* Mn2 P1 Se1 (C2, no. 5): r2SCAN+rVV10 crystallographic density D_x 4.15 g/cm³, E_hull (compound itself excluded from the hull) 267 meV per atom, crystal binding energy relative to isolated atoms 3.78 eV per atom, density of states at the Fermi energy 0.30 per eV per atom
* RbSnBr3 (rubidium tin bromide) (Pnma, no. 62): r2SCAN+rVV10 crystallographic density D_x 4.12 g/cm³, E_hull (compound itself excluded from the hull) 23 meV per atom, crystal binding energy relative to isolated atoms 3.06 eV per atom
* TlSnSbSe3 (P63): r²SCAN crystallographic density D_x 5.89 g/cm³, E_hull (compound itself excluded from the hull) 35 meV per atom, crystal binding energy relative to isolated atoms 2.96 eV per atom
* MnCo (R-3m): r²SCAN crystallographic density D_x 7.72 g/cm³, crystal binding energy relative to isolated atoms 3.95 eV per atom, density of states at the Fermi energy 0.89 per eV per atom
* Na1 O3 Os1 (Cmcm, no. 63): r²SCAN crystallographic density D_x 7.83 g/cm³, E_hull (compound itself excluded from the hull) 56 meV per atom, crystal binding energy relative to isolated atoms 4.93 eV per atom
* K1 Lu1 P2 S6 (P-1, no. 2): r²SCAN crystallographic density D_x 3.45 g/cm³, E_hull (compound itself excluded from the hull) 41 meV per atom, crystal binding energy relative to isolated atoms 4.02 eV per atom
* Mn1 N2 (C222, no. 21): r²SCAN crystallographic density D_x 3.51 g/cm³, E_hull (compound itself excluded from the hull) 413 meV per atom, crystal binding energy relative to isolated atoms 4.25 eV per atom
* C1 I1 Ta1 (C2/m, no. 12): r2SCAN+rVV10 crystallographic density D_x 9.10 g/cm³, crystal binding energy relative to isolated atoms 6.03 eV per atom, density of states at the Fermi energy 0.158 per eV per atom